First-principles data

alpha-MoO3 (Pnma), Al on Mo's site
functional: HSE06
remark: this charge state isn't settled
shortest Al–O separation, defect charge +1: 1.73 Å
aluminum displacement from the lattice site in the +1 charge state: 0.94 Å
shortest Al–O separation, defect charge 0: 1.82 Å
aluminum displacement from the lattice site in the 0 charge state: 0.61 Å
shortest Al–O separation, defect charge -1: 1.76 Å
aluminum displacement from the lattice site in the -1 charge state: 0.45 Å

cubic dysprosium sesquioxide, Al_Dy defect, lattice site of multiplicity 8 and Wyckoff letter a, bonded to 6 O, bond lengths averaging 2.28 Å
functional: HSE06
remark: this charge state isn't settled
shortest Al–O separation, defect charge +4: 1.73 Å
aluminum displacement from the lattice site in the +4 charge state: 0.77 Å